Computed values

DFT (r2SCAN) gives niobium palladium silicide (Nb2PdSi2) (space group Immm) (ε_[100] = +0.75%, uniaxial) (remark: without LO-TO splitting) a highest phonon wavenumber at q = 0 (without LO–TO splitting) of 484 cm-1.
DFT (r2SCAN) predicts that SrCa2SSe2 (space group Immm) (-1.2% biaxial strain in the (001) plane) (remark: without LO-TO splitting) has a highest phonon wavenumber at q = 0 (without LO–TO splitting) of 241 cm-1.
r2SCAN+D3(BJ) predicts that strontium bismuth oxide (SrBi2O4) (space group C2/m) ((100) plane strained biaxially by +0.75%) (remark: without LO-TO splitting) has a highest phonon wavenumber at q = 0 (without LO–TO splitting) of 682 cm-1.
PET-OMAD-S (machine-learned potential) predicts that Si3C2 (space group Cm) (-1.6% biaxial strain in the (001) plane) (remark: without LO-TO splitting) has a highest phonon wavenumber at q = 0 (without LO–TO splitting) of 994 cm-1.